DFT results

* GaAl5P3Bi3 (Pmm2, #25): r2SCAN meta-GGA ΔEf -0.28 eV/atom
* KIrSe2 (P-3m1): TM ΔEf -0.64 eV/atom
* AgCu3Pt2 (P3m1, #156): HSE06 hybrid DFT (remark: doubtful: it includes the strain energy of another functional's geometry) ΔEf -0.12 eV/atom
* MgCu2SnSe4 (I-4): r2SCAN meta-GGA ΔEf -0.61 eV/atom
* MgCd3SeTe3 (R3m, #160): WC (remark: doubtful: it includes the strain energy of another functional's geometry) ΔEf -0.54 eV/atom
* WRu2Ir (Cmcm, #63): DFT (PBEsol) ΔEf -0.24 eV/atom
* CdHg3Tl4Cl4 (I-42m, #121): DFT-LDA (remark: doubtful: it includes the strain energy of another functional's geometry) ΔEf -0.59 eV/atom
* BaCa2I6 (P-31m, #162): r2SCAN meta-GGA ΔEf -2.07 eV/atom
* CdScSe2 (P4/mmm, #123): PET-OMat-S (machine-learned potential) ΔEf -0.99 eV/atom
* Co2RhAl (P4/mmm, #123): HSE06 hybrid DFT ΔEf -0.58 eV/atom
* Ti3NbN2 (Imm2): revTPSS (remark: doubtful: it includes the strain energy of another functional's geometry) ΔEf -1.24 eV/atom
* Ta3Pd2 (I4/mmm, #139): DFT-LDA ΔEf -0.32 eV/atom
* CsPOBrCl3 (P1, #1): r2SCAN meta-GGA ΔEf -1.35 eV/atom
* Cs2LiSb (F-43m, #216): vdW-DF-cx ΔEf -0.51 eV/atom
* Al5P2As3 (C2): SOGGA ΔEf -0.40 eV/atom
* TiZn2Sb (P4/mmm, #123): r2SCAN+SOC ΔEf -0.10 eV/atom
* Al2B3N5 (Imm2, #44): DFT-LDA ΔEf -1.34 eV/atom
* La2FeZnO6 (R-3, #148): HSE06 hybrid DFT ΔEf -2.49 eV/atom
* PtSbTe (Pmn21): PET-OMat-S (machine-learned potential) ΔEf -0.40 eV/atom
* MoVSe4 (P-6m2, #187): SevenNet-l3i5 (machine-learned potential) (remark: doubtful: it includes the strain energy of another functional's geometry) ΔEf -0.70 eV/atom
* TiW6Ga (Amm2, #38): r2SCAN meta-GGA ΔEf 0.03 eV/atom
* SrLu2Se4 (Fd-3m, #227): WC (remark: doubtful: it includes the strain energy of another functional's geometry) ΔEf -1.87 eV/atom
* Ta3As5 (Cmcm, #63): r2SCAN meta-GGA ΔEf -0.18 eV/atom
* ZnAl2SnAs4 (I-42m): DFT-LDA ΔEf -0.31 eV/atom
* Sc2Se3 (C2/m): DFT-LDA ΔEf -1.68 eV/atom
* In2Mg (C2/m, #12): SG4 ΔEf -0.07 eV/atom
* Ta2Al (I4/mmm, #139): r2SCAN+SOC ΔEf -0.16 eV/atom [lab value: Ta2Al (P42/mnm): formation enthalpy -34.2 kJ/mol (298 K, Knudsen effusion mass spectrometry)]
* NiIn2 (I4/mcm): DFT-LDA (remark: doubtful: it includes the strain energy of another functional's geometry) ΔEf -0.17 eV/atom
* Zr2RuRh (Fm-3m, #225): PET-OMAD-S (machine-learned potential) ΔEf -0.69 eV/atom
* YPdAg4 (F-43m, #216): DFT (PBEsol) ΔEf -0.24 eV/atom
* BeZn2Se3 (P3m1, #156): r2SCAN meta-GGA ΔEf -0.84 eV/atom
* Sr2PdAgN (P4/mmm): HSE06 hybrid DFT ΔEf -0.37 eV/atom